Within r²SCAN, the VInO4(100) surface [I4_1/amd, No. 141] is found to have a surface energy of 0.53 J/m².
The (10-14) surface of Sc2GeSe [R-3m] was studied in r2SCAN+rVV10, where its surface energy equals 0.90 J/m².
Within r²SCAN, the Th3Si2(211) surface [P4/mbm, No. 127] is found to have a surface energy of 1.36 J/m².
The (101) surface of SrPtSi3 [I4mm] was studied in r²SCAN, where its surface energy equals 1.07 J/m².
The (001) surface of CuAu-ordered GaAlAs2 [P-4m2] was studied in r²SCAN, where its surface energy equals 0.95 J/m².
The (100) surface of ZrNi4Ge2 [P42/mnm] (no spin) was studied in r²SCAN, where its surface energy equals 2.07 J/m².
Within r²SCAN, the (102) surface of UWC2 [Pnma] is found to have a surface energy of 2.51 J/m².
Within r²SCAN, the CoCa2Si2O7(111) surface [P-42_1m, No. 113] is found to have a surface energy of 1.07 J/m².
the InCuNi2(331) surface [Fm-3m, No. 225] (treated as non-magnetic) was studied in r²SCAN, where its surface energy equals 1.63 J/m².
the Cu7Ge3(11-2) surface [C2/m, No. 12] was studied in r²SCAN, where its surface energy equals 0.84 J/m².
the SeF6(11-26) surface [R-3, No. 148] was studied in r2SCAN+rVV10, where its surface energy equals 0.12 J/m².
the ScBa2LiO4(001) surface [P4/mmm, No. 123] was studied in r²SCAN, where its surface energy equals 0.99 J/m².
The (211) surface of Fe6SiB2 [Immm] was studied in r²SCAN, where its surface energy equals 2.32 J/m².
Within RPBE, the Ni3CoGe8(211) surface [Pm-3m, No. 221] (treated as non-magnetic) is found to have a surface energy of 0.79 J/m².
The (023) surface of Nb4AlC2 [Cmcm] was studied in r²SCAN, where its surface energy equals 2.42 J/m².
the Co3W(10-11) surface [P-6m2, No. 187] was studied in r²SCAN, where its surface energy equals 2.24 J/m².